Q: What does r2SCAN with HSE06 band edges give for a N_O center in monoclinic RbBe2P3O10 (space group C2/c) (site 8f at 0.05 0.27 0.65)?
A: The transition level ε(+/0) measured from the VBM is 0.15 eV, the donor ionization energy (+/0) is 7.45 eV, the acceptor ionization energy (0/−) is 2.62 eV and the transition level ε(0/−) measured down from the CBM is 4.97 eV.

Task: estimate the HSE06 result for a La_Hf center in hafnon (hafnium silicate).
Answer: transition level ε(+/0) measured from the VBM 0.33 eV, donor ionization energy (+/0) 6.91 eV, acceptor ionization energy (0/−) 0.52 eV and transition level ε(0/−) measured down from the CBM 6.72 eV

Q: What does r2SCAN+rVV10 give for the (10-13) surface of trigonal InSiTe3 (space group P-31m) (top layer Te, then Te, SiTe, In, Te and Te, from the bulk band edges)?
A: The ionization potential is 5.37 eV.

Q: What does r2SCAN give for the (10-11) surface of rhombohedral V2PdC (space group R-3m) (top layer Pd, then V)?
A: The workfunction is 4.36 eV.

Task: estimate the DD-RSH-CAM result for a V_Ag center in monoclinic AgZnGaTe3 (space group Cm).
Answer: acceptor ionization energy (0/−) 0.03 eV and transition level ε(0/−) measured down from the CBM 1.21 eV

Q: What does r2SCAN+rVV10 give for Nb2CS2 (space group R-3m)?
A: The lattice strain on going from bulk to free-standing monolayer is -0.2 %, the interlayer d-spacing of the bulk is 8.56 Å and the closest atomic contact between neighboring layers is 3.51 Å.

Q: What does r2SCAN+rVV10 give for triclinic Cu(NO3)2 (copper(II) nitrate) (space group P-1)?
A: The energy cost of exfoliation per unit area (ΔE_exf) is 20.1 meV/Å², the E_exf is 42 meV per atom, the ionization potential of the 2D sheet is 6.96 eV and the electron affinity of the monolayer is 5.90 eV.

Q: What does HSE06 give for the (10-12) surface of trigonal BaAg2S2 (space group P-3m1) (top layer S, then Ag, from the bulk band edges)?
A: The electron affinity χ is 3.11 eV.

Task: estimate the r2SCAN with HSE06 band edges result for a La_Zn center in orthorhombic LaZn3As3 (space group Pnma) (site 4c at 0.05 0.25 0.77, in the growth that favours it most) (remark: further charges may be stable).
Answer: E_f(q = +1, E_F = E_VBM) 1.32 eV and E_f(q = 0, E_F = E_VBM) 1.76 eV

Task: estimate the HSE06 result for a Ni_Cu center in emplectite (BiCuS2).
Answer: transition level ε(+/0) measured from the VBM 0.51 eV and donor ionization energy (+/0) 0.79 eV

Task: estimate the r2SCAN+rVV10 result for rhombohedral K8PuO6 (space group R-3).
Answer: monolayer thickness between outermost atomic centers 5.26 Å, lattice strain on going from bulk to free-standing monolayer 0.8 %, interlayer d-spacing of the bulk 10.02 Å and closest atomic contact between neighboring layers 4.94 Å

Task: estimate the HSE06 result for the (100) surface of tetragonal MgTe (magnesium telluride) (space group P4_2/mnm) (top layer Mg, then Te, from the bulk band edges).
Answer: ionization potential 6.65 eV

Task: estimate the r2SCAN result for the (11-20) surface of hexagonal Pr4NS3Cl3 (space group P6_3mc) (top layer Cl (out of PrSCl), then PrS (out of PrSCl) and Pr2NSCl, from the bulk band edges) (remark: 4f levels left out).
Answer: electron affinity χ 2.61 eV

Q: What does HSE06 give for the Ti_Si-O_C associate in 4H-silicon carbide (remark: shallow levels aren't counted)?
A: The highest stable q is 2 e and the minimum stable charge is -1 e.

Task: estimate the r2SCAN result for the (10-12) surface of alpha-titanium silicon carbide (top layer half a plane of Si2C2, then Ti).
Answer: outward displacement of the outermost Si atoms relative to the slab centre -0.23 Å and outward displacement of the outermost C atoms relative to the slab centre -0.23 Å

Task: estimate the r2SCAN result for the (100) surface of monoclinic CuGeSiP3 (space group Cm) (top layer GeP, then SiP).
Answer: workfunction 5.42 eV

Q: What does r2SCAN+rVV10 give for the random-alloy phase of Cd0.114Mg0.886Se (space group F-43m)?
A: The ΔH_f is -1.37 eV atom⁻¹.

Task: estimate the r2SCAN+rVV10 with HSE06 band edges result for a H_i center in tetragonal BaTe2 (barium ditelluride) (space group I4/mcm) (in the growth that favours it most) (remark: further charges may be stable).
Answer: E_f(q = +1, E_F = E_VBM) 1.78 eV, E_f(q = 0, E_F = E_VBM) 2.10 eV and E_f(q = -1, E_F = E_VBM) 2.35 eV

Task: estimate the HSE06 result for a W_Tm center in trigonal TmAcWO6 (space group P312) (remark: 4f levels left out).
Answer: acceptor ionization energy (0/−) 4.17 eV, transition level ε(0/−) measured down from the CBM 0.51 eV, transition level ε(−/2−) measured from the VBM 4.35 eV and transition level ε(−/2−) measured down from the CBM 0.33 eV

Q: What does r2SCAN+rVV10 give for the (31-2) surface of monoclinic ordered GeTe0.8Se0.2 (space group C2/m) (top layer Ge5Te4Se, then Ge5Te4Se, from the bulk band edges)?
A: The electron affinity χ is 3.94 eV.

Q: What does r2SCAN with HSE06 band edges give for interstitial La in La2O2Se (space group P-3m1) (remark: further charges may be stable)?
A: The unpaired electron count at charge +3 is 0.00 and the unpaired electron count at charge +2 is 1.

Task: estimate the r2SCAN+rVV10 result for the (211) surface of La3Au3Bi4 (space group I-43d) (ending in Bi over La and, on the other side, ending in Au over Bi).
Answer: surface energy γ̄ (mean of top and bottom surfaces) 1.06 J m-2 and mean direction-averaged surface stress (tensile positive) 1.0 N/m

Task: estimate the r2SCAN result for a neutral v_N center in rock-salt vanadium nitride (space group Fm-3m) (N-rich).
Answer: E_f (unrelaxed) 2.16 eV and net moment change 1.3 μ_B

Q: What does r2SCAN give for the (100) surface of monoclinic Ba3Cu2Ag4 (space group C2/m) (top layer half a plane of Ba, then Ag)?
A: The surface energy per unit area is 0.65 J m-2.